Computed values

Calculations on C on Hf's site near the interface of monoclinic HfO2(001) on amorphous SiO2 (0.4 Å into the monoclinic HfO2 layer from interface 2, 7-fold coordinated by O) with HISS (remark: one site in one model; includes a wider rearrangement of the stack; involves a charge at which the stack's own anions bond to each other; the same calculation in HSE06 missed its lab check) yield a CTL (+2/0) relative to the m-HfO2 VBM of 1.57 eV.